bulk diffusion of Re in Rh
functional: r2SCAN
remark: this method missed its lab check; not relaxed in its magnetic state
Em of the substitutional Re–Rh vacancy pair: 2.68 eV